Within SevenNet-l3i5+D3(BJ) (machine-learned potential), Na5FCl4 [I4/mmm] is found to have a B_0 of 26 GPa.
Within MACE-MPA-0+D3(BJ) (machine-learned potential), LiReO4 [I41cd] is found to have a B_0 of 30 GPa.
Within HSE06, TiNi4Zn2Ge [P4/mmm] is found to have a B_0 of 168 GPa.
Within r2SCAN, La5P4S [Immm] is found to have a B_0 of 78 GPa.